tetragonal Rh-Cu compound Rh$_{2}$Cu$_{3}$ [I4/mmm], under an applied pressure of 4 GPa / HISS (remark: doubtful: it relaxed to a cell whose proportions differ from the given one's by over 8%) / volume 12.7 Å³ per atom
monoclinic Nb-V compound NbV$_{5}$ [C2/m] / PBEsol / volume 13.7 Å³ per atom
monoclinic ordered Pd$_{4}$Sn$_{0.5}$Ge$_{0.5}$ [C2/m] / MACE-MPA-0 (machine-learned potential) / volume 17.1 Å³ per atom
tetragonal Ti-Ni-Cd compound TiNi$_{6}$Cd [P4/mmm] / PET-OMat-S (machine-learned potential) / volume 12.3 Å³ per atom
monoclinic Lu-Pd-Ag-Au compound Lu$_{3}$Pd$_{6}$Ag$_{2}$Au [C2/m] / PBEsol / volume 16.8 Å³ per atom
hexagonal Al$_{3}$N$_{2}$As [P6$_{3}$mc] / PET-OMAD-S (machine-learned potential) / volume 13.7 Å³ per atom
tetragonal Ba-Ag-Ga compound BaAg$_{3}$Ga [I4mm] / PET-OMat-S (machine-learned potential) / volume 24.9 Å³ per atom
tetragonal ordered In$_{0.8}$Ga$_{0.2}$P$_{0.8}$As$_{0.2}$ [I-4m2], under an applied pressure of 1 GPa / r2SCAN / volume 24.8 Å³ per atom
triclinic Hf$_{3}$Se$_{2}$S$_{3}$Te [P1] / rev-vdW-DF2 / volume 25.0 Å³ per atom
tetragonal silver cadmium oxide (Ag$_{2}$CdO$_{4}$) [I4$_{1}$/a] / SevenNet-0 (machine-learned potential) / volume 12.9 Å³ per atom
tetragonal Mg-Zr-Al compound Mg$_{3}$Zr$_{4}$Al [P4/mmm] / HSE06 / volume 21.0 Å³ per atom
rhombohedral BaSrLaRuO$_{6}$ [R3] / PBEsol (remark: not the ground state) / volume 14.9 Å³ per atom
rhombohedral Al$_{3}$B$_{2}$As$_{4}$Sb [R3m] / PBEsol / volume 20.1 Å³ per atom
Sn3InO [Pm-3m] / LDA / volume 21.9 Å³ per atom
trigonal GeBiSe$_{3}$ [P-31m] / LDA / volume 26.3 Å³ per atom
Cd2HgS3 [P3m1] / vdW-DF3-opt1 / volume 25.2 Å³ per atom